orthorhombic CaOHI (Pnma, orthorhombic) by G0W0 from r2SCAN, before the exciton -> theoretical fundamental gap from G0W0 without electron–hole interaction 6.14 eV
monoclinic Sr₂SiSe₄ (P2₁, monoclinic) by r2SCAN -> ε_∞ 5.07
zinc-doped GaP with a dopant concentration of 10^17.6 cm⁻³, annealed at 500 °C after growth at 900 °C, an anion share of 0.3 and a hydrogen partial pressure of 10^−2 bar by HSE (33% exact exchange) defect energies in mass action (remark: an upper limit) -> log₁₀(compensating charge density/cm⁻³) 12
brown phase CuNd₂BaO₅ by r2SCAN -> calculated density 7.19 g/cm³, energy above the lowest-energy combination of other phases -25 meV/atom
orthorhombic AlNi₂Gd₂ (Immm, orthorhombic) by r2SCAN -> heat of formation -0.47 eV/atom
SiO2: α-quartz with 1 N and 1 O added, in charge state −2, structure 6cf45c by r2SCAN -> relative energy (starting structure = 0) -0.77 eV
orthorhombic InNiY₂ (Cmcm, orthorhombic) by r2SCAN -> magnetic moment per atom 0.00 μB per atom
cubic VLi₃S₄ (P-43m, cubic) by DD-r2SCANH -> excess of the smallest direct bandgap over the fundamental bandgap at the DD-r2SCANH level 0.30 eV
cubic copper tantalum telluride (P-43m, cubic) by r2SCAN with spin-orbit coupling -> energy separation between the valence-band maximum and the split-off band in r2SCAN 0.261 eV, r2SCAN spin splitting at the valence band maximum 1 meV, spin splitting at the bottom of the conduction band with the r2SCAN meta-GGA 49 meV, CBM Rashba splitting parameter calculated with r²SCAN 0.50 eV Å, single-axis share of the spin texture at the conduction band minimum in r²SCAN 50 %
hexagonal thorium diboride (10-11) surface (P6/mmm, hexagonal) by PBE -> specific surface energy 1.72 J m⁻²
rhombohedral PuSrN₂ (R-3m, rhombohedral) by r2SCAN -> magnetic moment per atom 1.00 μB per atom
Si: the Si(001) surface with 1 Hf, 1 N and 1 H added, and 1 Si removed, structure 9bde04 by PBEsol -> relative energy (starting structure = 0) 1.14 eV
tetragonal RuMgSi (0 0 1) surface (P4/nmm, tetragonal) by RPBE -> E_ad of H using RPBE -0.31 eV, *CH₃ adsorption energy ΔE from RPBE 0.44 eV, RPBE adsorption energy difference ΔE_H − ΔE_CH₃ -0.75 eV
AuScO2 (R-3m) by HSE06 -> magnetic moment per atom 0.00 μB per atom
tetragonal Ga₂BaTe₄ (1 1 1) surface (P4/nbm, tetragonal) by r2SCAN+rVV10 -> specific surface energy 0.42 J m⁻²
hexagonal GaMgSc (P-62m, hexagonal) by PBE -> volume 20.2 Å3/atom